## orthorhombic Ta₃NiB₇ (Cmcm, No. 63)
DFT-r2SCAN results
heat of formation: -0.56 eV/atom